## a-InGaZnO4 obtained at a quenching rate of 270 K ps⁻¹, Zn atom (bonded to 5 O; to 4 O without the defect; 2.60 Å from the defect) at interstitial H (charge -1; as a hydroxyl; nearest metals Ga at 2.5 Å, Zn at 2.6 Å, Ga at 2.6 Å, In at 2.8 Å and Ga at 3.0 Å)
HSE06 on r²SCAN geometries results
remark: such values missed their lab check; a learned potential made the glass; metals trap two of the electrons, and in HSE06 such forms are almost never as stable as charge +1; includes a lasting rearrangement of the glass
quadrupole coupling C_Q of ⁶⁷Zn: -34.8 MHz

## amorphous indium-zinc oxide (1:3 In:Zn), Zn atom (bonded to 4 O at 1.95 to 2.06 Å), defect-free, quenched sample 2
LAK on r²SCAN geometries results
remark: such values missed their lab check; a learned potential made the glass
quadrupole coupling C_Q of ⁶⁷Zn: 23.0 MHz

## amorphous indium gallium zinc oxide with an atomic ratio of In:Ga:Zn = 2:1:1, Zn atom (bonded to 4 O; 3.48 Å from the defect) at interstitial H (charge +1; as a hydroxyl; nearest metals Zn at 2.5 Å, In at 2.5 Å, In at 2.6 Å, Ga at 2.7 Å and In at 3.1 Å)
LAK on r²SCAN geometries results
remark: such values missed their lab check; a learned potential made the glass
quadrupole coupling C_Q of ⁶⁷Zn: -24.7 MHz